DFT results

formula	symmetry	method	hyperbolic bandwidth [eV]	average interband dielectric loss factor ε″ over the 800–2500 nm band
CaY2Ni4Al2	#12	r2SCAN meta-GGA	0.00	38
La3Ag11	Immm	r2SCAN meta-GGA	0.00	43
NiBi2	#12	r2SCAN meta-GGA	0.00	40
Mg4CuAu2	#166	r2SCAN meta-GGA	0.00	48
CaSn5	P6/mmm	r2SCAN meta-GGA	0.00	68
SrPdScSe3	#63	r2SCAN meta-GGA	0.00	5.5
Ca2Mg3Pt2Sn	#8	r2SCAN meta-GGA	0.00	42
Ta6C5	#12	r2SCAN meta-GGA	0.00	42
Ba2BiSe4	#55	r²SCAN+rVV10	0.00	7.5
GdZn2	#74	r2SCAN meta-GGA	0.00	38
AgZn3	#63	r2SCAN meta-GGA	0.00	19
Sc3InN2	#194	r2SCAN meta-GGA	0.52	14
Y2Pt4Ga3Si	P-4m2	r2SCAN meta-GGA	0.00	46
CaFeAl9	P63/mmc	r2SCAN meta-GGA	0.00	42
Ba2Pt4Sn3Bi	#115	r2SCAN meta-GGA	0.00	37
Sr3Pd7Al2	#166	r2SCAN meta-GGA	0.00	37
YHf2Cu6	#191	r2SCAN meta-GGA	0.00	48
Sr2Mg3Al	#166	r2SCAN meta-GGA	0.00	39
MgAuIn2	Cmcm	r2SCAN meta-GGA	0.00	46
ZrNi6Zn6	#71	r2SCAN meta-GGA	0.00	54
MnAl (manganese aluminum)	#51	r2SCAN meta-GGA	0.00	38
Ga4Al5	#65	r2SCAN meta-GGA	0.00	79
Y2Cu15Al2	#166	r2SCAN meta-GGA	0.00	52
AuZn6Ga	#2	r2SCAN meta-GGA	0.00	41